First-principles data

## gas-phase proton-transfer reaction WHF5 + H2 → WH2F4 + HF
ωB97X-D3(BJ) results
Δ_rS(298 K, 1 bar): 13.8 J/(mol K)
ΔZPE of reaction: 14.0 kJ/mol

## protonolysis reaction ZrCl4 + HN(CH3)2 → Zr(N(CH3)2)Cl3 + HCl in the gas phase
ωB97X-D3(BJ) results
Δ_rS(298 K, 1 bar): -4.2 J/(mol K)
ΔZPE of reaction: -13.6 kJ/mol

## the gas-phase ligand exchange RuH3Cl + SiH4 → RuH4 + SiH3Cl
ωB97X-D3(BJ) results
remark: a species has a lower, rearranged form; a species is a high-lying singlet, not what would really form
Δ_rS(298 K, 1 bar): -1.2 J/(mol K)
ΔZPE of reaction: 1.9 kJ/mol

## the gas-phase protolysis PtClF(CO)2 + HF → PtF2(CO)2 + HCl
ωB97X-D3(BJ) results
Δ_rS(298 K, 1 bar): -3.2 J/(mol K)
ΔZPE of reaction: -3.8 kJ/mol

## gas-phase reaction Si(CH3)3(N(CH3)2) + PH3 → CH3N(CH3)Si(CH3)2PH2 + CH4
ωB97X-D3(BJ) results
Δ_rS(298 K, 1 bar): -14.2 J/(mol K)
ΔZPE of reaction: 5.9 kJ/mol

## gas-phase oxidative addition MoHCp(CO)2 + CH3CH2I → MoH(C2H5)CpI(CO)2
ωB97X-D3(BJ) results
Δ_rS(298 K, 1 bar): -188.7 J/(mol K)
ΔZPE of reaction: 6.7 kJ/mol

## gas-phase reaction LaCp2(SH) → LaCp2 + SH
PBE0-D3(BJ) results
remark: not checked against measurements
ΔS_rxn at 298 K and 1 bar: 147 J/(mol K)

## the gas-phase oxidative addition RhCl(PF3) + HBr → RhHBrCl(PF3)
ωB97X-D3(BJ) results
Δ_rS(298 K, 1 bar): -149.2 J/(mol K)
ΔZPE of reaction: 10.3 kJ/mol

## the gas-phase insertion Pt(CH3)3Cp + SiF2 → Pt(SiF2CH3)(CH3)2Cp
ωB97X-D3(BJ) results
Δ_rS(298 K, 1 bar): -185.2 J/(mol K)
ΔZPE of reaction: 8.2 kJ/mol

## gas-phase HI activation by Ir(CH2CHCH2)(CO)3 through oxidative addition to yield IrH(CH2CHCH2)I(CO)3
ωB97X-D3(BJ) results
remark: the path may end in a higher isomer of the product
Δ_rS(298 K, 1 bar): -136.2 J/(mol K)
ΔZPE of reaction: 11.0 kJ/mol

## the gas-phase ligand exchange ZnCl2 + Al(N(CH3)2)3 → Zn(N(CH3)2)Cl + Al(N(CH3)2)2Cl
ωB97X-D3(BJ) results
Δ_rS(298 K, 1 bar): 38.7 J/(mol K)
ΔZPE of reaction: -1.0 kJ/mol

## ligand redistribution SiH3N(CH3)2(g) + BBr3(g) → SiH2BrN(CH3)2(g) + BHBr2(g)
ωB97X-D3(BJ) results
Δ_rS(298 K, 1 bar): 3.4 J/(mol K)
ΔZPE of reaction: 5.2 kJ/mol